Calculated properties

BaGe2 (P-3m1) / DFT (r2SCAN) / E_f: -0.61 eV atom⁻¹